DFT results

At the DFT (r2SCAN) level, an O atom (bonded to 2 Ga and 1 Zn; 2.50 Å from the defect) at interstitial H (charge -1; as H on metal; nearest metals Zn at 1.6 Å, Ga at 1.8 Å, Ga at 2.9 Å, Zn at 3.1 Å and Zn at 3.2 Å) in Ga-Zn-O in the amorphous phase (Ga:Zn at. ratio 2:1) (remark: such values missed their lab check; a learned potential made the glass; usually not the lowest form at this charge) shows a ¹⁷O quadrupole coupling constant (C_Q) of 5.76 MHz and a quadrupolar asymmetry parameter ηQ of 0.63.

According to LAK on r²SCAN geometries, an O atom (bonded to 2 In and 1 Ga; 3.11 Å from the defect) at an O vacancy (charge +2; the missing O was bonded to 2 In and 1 Ga; nearest metals Ga at 2.2 Å, In at 2.3 Å, In at 2.4 Å, Zn at 3.0 Å and In at 3.0 Å) in amorphous In-Ga-Zn oxide (In:Ga:Zn = 4:1:1) (remark: such values missed their lab check; a learned potential made the glass; includes a lasting rearrangement of the glass) has a ¹⁷O quadrupole coupling constant (C_Q) of 1.84 MHz.

According to HSE06 on r²SCAN geometries, an O atom (bonded to 3 In; 2.98 Å from the defect) at an O vacancy holding two H (charge +2; as one H on metal and a hydroxyl; the missing O was bonded to 2 In and 2 Zn; nearest metals Zn at 1.9 Å, In at 2.4 Å, Zn at 2.7 Å, In at 2.7 Å and Zn at 3.1 Å) in In-Zn-O in the amorphous phase (In:Zn at. ratio 1:2) (remark: such values missed their lab check; a learned potential made the glass) has a ¹⁷O quadrupole coupling constant (C_Q) of 4.98 MHz.

At the HSE06 on r²SCAN geometries level, an O atom (bonded to 3 Ga; 2.58 Å from the defect) at interstitial H (charge -1; as H on metal; nearest metals Ga at 1.6 Å, Ga at 1.7 Å, Ga at 2.7 Å, Ga at 3.1 Å and Ga at 3.1 Å) in In-Ga-O in the amorphous phase (In:Ga at. ratio 1:5) (remark: such values missed their lab check; a learned potential made the glass; usually not the lowest form at this charge) shows a ¹⁷O quadrupole coupling constant (C_Q) of 4.32 MHz.

According to LAK on r²SCAN geometries, an O atom (bonded to 2 Ga and 1 Zn at 1.88 to 2.00 Å) in Ga-Zn-O in the amorphous phase (Ga:Zn at. ratio 1:1) (defect-free quenched configuration #7) (remark: such values missed their lab check; a learned potential made the glass) has a ¹⁷O quadrupole coupling constant (C_Q) of 3.89 MHz.

According to DFT (r2SCAN), an O atom (bonded to 2 Ga and 1 Zn; 3.18 Å from the defect) at an O vacancy (charge 0; the missing O was bonded to 1 Ga and 2 Zn; nearest metals Ga at 1.5 Å, Zn at 1.7 Å, Zn at 2.2 Å, Zn at 3.1 Å and Zn at 3.2 Å) in amorphous In-Ga-Zn oxide (In:Ga:Zn = 1:1:4) (remark: such values missed their lab check; a learned potential made the glass) has a ¹⁷O quadrupole coupling constant (C_Q) of 3.21 MHz and a quadrupolar asymmetry parameter ηQ of 0.29.

According to HSE06 on r²SCAN geometries, an O atom (bonded to 4 In; 3.80 Å from the defect) at interstitial H (charge +1; as a hydroxyl; nearest metals In at 2.6 Å, In at 2.6 Å, In at 2.9 Å, In at 3.4 Å and In at 3.5 Å) in In-Zn-O in the amorphous phase (In:Zn at. ratio 2:1) (remark: such values missed their lab check; a learned potential made the glass) has a ¹⁷O quadrupole coupling constant (C_Q) of -0.52 MHz.

At the HSE06 on r²SCAN geometries level, an O atom (bonded to 3 In and 1 Ga; 2.33 Å from the defect) at an O vacancy (charge +2; the missing O was bonded to 4 In; nearest metals In at 2.2 Å, In at 2.4 Å, In at 2.6 Å, Ga at 2.7 Å and In at 2.8 Å) in amorphous InGaZnO_x (In/Ga/Zn molar ratio 2/3/1) (remark: such values missed their lab check; a learned potential made the glass) shows a ¹⁷O quadrupole coupling constant (C_Q) of 4.84 MHz.

According to LAK on r²SCAN geometries, an O atom (bonded to 1 In and 3 Zn; 3.60 Å from the defect) at an O vacancy holding two H (charge 0; as one H on metal and a hydroxyl; the missing O was bonded to 2 In and 1 Ga; nearest metals Ga at 1.9 Å, In at 2.3 Å, In at 2.5 Å, Zn at 3.2 Å and Zn at 3.8 Å) in amorphous In-Ga-Zn oxide (In:Ga:Zn = 5:1:6) (remark: such values missed their lab check; a learned potential made the glass; it may ionize in a larger cell) has a ¹⁷O quadrupole coupling constant (C_Q) of 3.37 MHz.

At the r²SCAN with semicore states level, an O atom (bonded to 3 In and 1 Ga at 1.90 to 2.26 Å) in In-Ga-O in the amorphous phase (In:Ga at. ratio 2:1) (defect-free quenched configuration #4) (remark: such values missed their lab check; a learned potential made the glass) shows a ¹⁷O quadrupole coupling constant (C_Q) of -3.18 MHz.

According to DFT (r2SCAN), an O atom (bonded to 4 In; 3.64 Å from the defect) at an O vacancy (charge +2; the missing O was bonded to 4 In; nearest metals In at 2.1 Å, In at 2.1 Å, In at 2.6 Å, In at 3.0 Å and In at 3.5 Å) in amorphous In2O3 (remark: such values missed their lab check; a learned potential made the glass) has a ¹⁷O quadrupole coupling constant (C_Q) of 5.06 MHz and a quadrupolar asymmetry parameter ηQ of 0.36.

According to r²SCAN with semicore states, an O atom (bonded to 1 Ga and 3 Zn at 1.90 to 2.23 Å) in Ga-Zn-O in the amorphous phase (Ga:Zn at. ratio 1:2) (defect-free quenched configuration #6) (remark: such values missed their lab check; a learned potential made the glass) has a ¹⁷O quadrupole coupling constant (C_Q) of -2.33 MHz.

At the HSE06 on r²SCAN geometries level, an O atom (bonded to 1 In, 1 Ga and 1 Zn; 2.79 Å from the defect) at an O vacancy holding one H (charge -1; as H on metal; the missing O was bonded to 2 In, 1 Ga and 1 Zn; nearest metals In at 1.8 Å, Zn at 1.9 Å, Ga at 2.3 Å, In at 2.6 Å and Zn at 3.0 Å) in amorphous InGaZnO4 (remark: such values missed their lab check; a learned potential made the glass; it may ionize in a larger cell; metals trap two of the electrons, and in HSE06 such forms are almost never as stable as charge +1) shows a ¹⁷O quadrupole coupling constant (C_Q) of 5.43 MHz.

According to LAK on r²SCAN geometries, an O atom (bonded to 1 In and 3 Zn at 1.93 to 2.15 Å) in amorphous In-Zn oxide (In:Zn = 1:5) (defect-free, quenched sample 3) (remark: such values missed their lab check; a learned potential made the glass) has a ¹⁷O quadrupole coupling constant (C_Q) of 1.46 MHz.

According to DFT (r2SCAN), an O atom (bonded to 2 In and 1 Ga; 3.92 Å from the defect) at interstitial H (charge +1; as a hydroxyl; nearest metals Ga at 2.3 Å, Ga at 2.4 Å, Ga at 2.7 Å, Ga at 2.8 Å and In at 2.9 Å) in amorphous In-Ga oxide (In:Ga = 1:1) (remark: such values missed their lab check; a learned potential made the glass) has a ¹⁷O quadrupole coupling constant (C_Q) of 4.43 MHz and a quadrupolar asymmetry parameter ηQ of 0.79.

According to LAK on r²SCAN geometries, an O atom (bonded to 3 Ga at 1.87 to 1.93 Å) in Ga-Zn-O in the amorphous phase (Ga:Zn at. ratio 1:5) (defect-free quenched configuration #7) (remark: such values missed their lab check; a learned potential made the glass) has a ¹⁷O quadrupole coupling constant (C_Q) of 4.41 MHz.

According to HSE06 on r²SCAN geometries, an O atom (bonded to 2 Ga and 2 Zn; to 2 Ga and 1 Zn without the defect; 3.19 Å from the defect) at interstitial H (charge +1; as a hydroxyl; nearest metals Ga at 2.4 Å, Ga at 2.5 Å, Zn at 2.6 Å, Zn at 2.7 Å and Ga at 2.9 Å) in amorphous InGaZnO_x (In/Ga/Zn molar ratio 1/3/6) (remark: such values missed their lab check; a learned potential made the glass) has a ¹⁷O quadrupole coupling constant (C_Q) of -3.36 MHz.

According to DFT (r2SCAN), an O atom (bonded to 1 In, 1 Ga and 2 Zn; 3.38 Å from the defect) at an O vacancy (charge +2; the missing O was bonded to 1 Ga and 3 Zn; nearest metals Zn at 2.2 Å, Ga at 2.2 Å, Zn at 2.2 Å, Zn at 2.6 Å and Ga at 3.2 Å) in amorphous In-Ga-Zn oxide (In:Ga:Zn = 2:1:3) (remark: such values missed their lab check; a learned potential made the glass; includes a lasting rearrangement of the glass; the sign means little, as η is near 1) has a ¹⁷O quadrupole coupling constant (C_Q) of 2.84 MHz and a quadrupolar asymmetry parameter ηQ of 0.96.

According to r²SCAN with semicore states, an O atom (bonded to 2 Ga and 1 Zn at 1.86 to 1.99 Å) in amorphous InGaZnO_x (In/Ga/Zn molar ratio 3/2/1) (defect-free quenched configuration #3) (remark: such values missed their lab check; a learned potential made the glass) has a ¹⁷O quadrupole coupling constant (C_Q) of 5.67 MHz.

At the DFT (r2SCAN) level, an O atom (bonded to 3 Ga; 3.20 Å from the defect) at interstitial H (charge -1; as H on metal; nearest metals Zn at 1.6 Å, Ga at 1.8 Å, Ga at 2.6 Å, Ga at 3.2 Å and In at 3.2 Å) in amorphous InGaZnO_x (In/Ga/Zn molar ratio 1/2/1) (remark: such values missed their lab check; a learned potential made the glass; usually not the lowest form at this charge; includes a lasting rearrangement of the glass) shows a ¹⁷O quadrupole coupling constant (C_Q) of 5.17 MHz and a quadrupolar asymmetry parameter ηQ of 0.47.

According to r²SCAN with semicore states, an O atom (bonded to 3 Ga at 1.85 to 1.95 Å) (the higher in coupling of 2 such) in Ga-Zn-O in the amorphous phase (Ga:Zn at. ratio 5:1) (defect-free quenched configuration #8) (remark: such values missed their lab check; a learned potential made the glass) has a ¹⁷O quadrupole coupling constant (C_Q) of 5.44 MHz.

At the LAK on r²SCAN geometries level, an O atom (bonded to 3 Ga; 3.58 Å from the defect) at interstitial H (charge +1; as a hydroxyl; nearest metals Ga at 2.3 Å, Ga at 2.7 Å, In at 2.7 Å, Ga at 2.8 Å and Ga at 2.9 Å) in In-Ga-O in the amorphous phase (In:Ga at. ratio 1:2) (remark: such values missed their lab check; a learned potential made the glass; includes a lasting rearrangement of the glass) shows a ¹⁷O quadrupole coupling constant (C_Q) of -4.83 MHz.

According to HSE06 on r²SCAN geometries, an O atom (bonded to 2 In and 2 Ga; 3.93 Å from the defect) at an O vacancy holding one H (charge +1; as H on metal; the missing O was bonded to 4 In; nearest metals In at 2.0 Å, In at 2.2 Å, In at 2.4 Å, In at 2.6 Å and In at 3.3 Å) in amorphous In-Ga oxide (In:Ga = 3:1) (remark: such values missed their lab check; a learned potential made the glass) has a ¹⁷O quadrupole coupling constant (C_Q) of 3.40 MHz.

According to DFT (r2SCAN), an O atom (bonded to 4 In; 3.25 Å from the defect) at an O vacancy with one H 2.2 Å away (charge -1; as H on metal; the missing O was bonded to 2 In and 1 Zn; the metals nearest to the vacant site are In at 1.6 Å, Zn at 1.7 Å, In at 2.4 Å, Ga at 3.3 Å and In at 3.5 Å) in amorphous InGaZnO_x (In/Ga/Zn molar ratio 3/1/1) (remark: such values missed their lab check; a learned potential made the glass; it may ionize in a larger cell; metals trap two of the electrons, and in HSE06 such forms are almost never as stable as charge +1) has a ¹⁷O quadrupole coupling constant (C_Q) of 2.15 MHz and a quadrupolar asymmetry parameter ηQ of 0.86.

At the r²SCAN with semicore states level, an O atom (bonded to 3 In and 2 Zn at 2.06 to 2.29 Å) in In-Zn-O in the amorphous phase (In:Zn at. ratio 1:1) (defect-free quenched configuration #6) (remark: such values missed their lab check; a learned potential made the glass) shows a ¹⁷O quadrupole coupling constant (C_Q) of 1.23 MHz.

At the r²SCAN with semicore states level, an O atom (bonded to 1 In and 2 Ga at 1.88 to 2.17 Å) in amorphous In-Ga-Zn oxide (In:Ga:Zn = 1:4:1) (defect-free, quenched sample 7) (remark: such values missed their lab check; a learned potential made the glass) shows a ¹⁷O quadrupole coupling constant (C_Q) of 5.39 MHz.

According to LAK on r²SCAN geometries, an O atom (bonded to 3 Ga at 1.85 to 2.00 Å) (the lower in coupling of 2 such) in amorphous Ga2O3 (defect-free, quenched sample 5) (remark: such values missed their lab check; a learned potential made the glass) has a ¹⁷O quadrupole coupling constant (C_Q) of 4.72 MHz.

According to LAK on r²SCAN geometries, an O atom (bonded to 1 In, 1 Ga and 2 Zn; 3.43 Å from the defect) at interstitial H (charge -1; as a hydroxyl; nearest metals Zn at 2.5 Å, Zn at 2.5 Å, Zn at 2.7 Å, Ga at 2.8 Å and In at 3.1 Å) in amorphous InGaZnO_x (In/Ga/Zn molar ratio 1/1/2) (remark: such values missed their lab check; a learned potential made the glass; it may ionize in a larger cell; metals trap two of the electrons, and in HSE06 such forms are almost never as stable as charge +1; includes a lasting rearrangement of the glass) has a ¹⁷O quadrupole coupling constant (C_Q) of 2.54 MHz.

According to LAK on r²SCAN geometries, an O atom (neighbours Ga at 1.86 Å (which has 4 O), In at 2.18 Å (5 O), In at 2.41 Å (5 O), In at 2.42 Å (6 O); 2.45 Å from the defect) at interstitial H (charge -1; as H on metal; nearest metals In at 1.9 Å, In at 2.1 Å, Ga at 2.3 Å, Ga at 2.6 Å and In at 2.8 Å) in amorphous InGaZnO_x (In/Ga/Zn molar ratio 10/1/1) (remark: such values missed their lab check; a learned potential made the glass; usually not the lowest form at this charge) has a ¹⁷O quadrupole coupling constant (C_Q) of 3.53 MHz and a quadrupolar asymmetry parameter ηQ of 0.63.

According to DFT (r2SCAN), an O atom (bonded to 3 In and 1 Zn; 3.11 Å from the defect) at an O vacancy (charge +2; the missing O was bonded to 3 In; nearest metals In at 2.5 Å, In at 2.6 Å, In at 2.6 Å, In at 3.4 Å and In at 3.4 Å) in In-Zn-O in the amorphous phase (In:Zn at. ratio 5:1) (remark: such values missed their lab check; a learned potential made the glass) has a ¹⁷O quadrupole coupling constant (C_Q) of 3.18 MHz and a quadrupolar asymmetry parameter ηQ of 0.84.

According to LAK on r²SCAN geometries, an O atom (bonded to 3 In; to 3 In and 1 Zn without the defect; 3.31 Å from the defect) at interstitial H (charge -1; as H on metal; nearest metals Zn at 1.6 Å, In at 2.1 Å, In at 2.6 Å, In at 3.0 Å and In at 3.4 Å) in amorphous InGaZnO_x (In/Ga/Zn molar ratio 2/1/2) (remark: such values missed their lab check; a learned potential made the glass; usually not the lowest form at this charge) has a ¹⁷O quadrupole coupling constant (C_Q) of 4.83 MHz.